First-principles data

| compound | space group | system | method | result |
|---|---|---|---|---|
| CoSn2 intermetallic | I4/mcm, no. 140 | - | DFT-r2SCAN | density of states within about 0.2 eV of the Fermi level 0.449 states/eV per atom |
| palladium telluride (Pd2Te) | P63/mmc, no. 194 | - | r2SCAN+rVV10 | density of states within about 0.2 eV of the Fermi level 0.593 states/eV per atom |
| CoIn8 | P-62m | - | DFT (LDA) | density of states within about 0.2 eV of the Fermi level 0.441 states/eV per atom |
| Nb6AlGaC2 | Amm2 | - | DFT-PBEsol | density of states within about 0.2 eV of the Fermi level 0.433 states/eV per atom |
| NiAs-type NbS | - | - | DFT-HSE06 | density of states within about 0.2 eV of the Fermi level 0.531 states/eV per atom; mean Fermi velocity 6.712 10⁵ m/s |
| CdHfPd2 | Fm-3m | - | SCAN | density of states within about 0.2 eV of the Fermi level 0.496 states/eV per atom; mean Fermi velocity 6.392 10⁵ m/s |
| tantalum aluminum silicide (TaAlSi) | P3112, no. 151 | - | DFT-PBEsol | density of states within about 0.2 eV of the Fermi level 0.433 states/eV per atom |
| NiPd2Sn4 intermetallic | Cm, no. 8 | -3% biaxial strain in the (010) plane | DFT-PBEsol | density of states within about 0.2 eV of the Fermi level 0.384 states/eV per atom; energy relative to the unstrained cell 17.54 meV/atom; mean in-plane stress, positive in tension -5.197 GPa |
| rhombohedral CuLaO3 | - | - | DFT-HSE06 | density of states within about 0.2 eV of the Fermi level 0.159 states/eV per atom |
| famatinite-type AsCu3Se4 | - | - | PBEsol+D3(BJ) | density of states within about 0.2 eV of the Fermi level 0.306 states/eV per atom |
| tantalum silicide (Ta2Si) | I4/mcm, no. 140 | -0.8% uniaxial strain along [100] | r2SCAN+SOC | density of states within about 0.2 eV of the Fermi level 0.402 states/eV per atom |
| manganese copper cobalt selenide (Mn2CuCoSe4) | P-42m, no. 111 | - | mBEEF | density of states within about 0.2 eV of the Fermi level 0.940 states/eV per atom; spin polarisation near the Fermi level -19.81 %; largest spin moment on one atom 3.964 μB |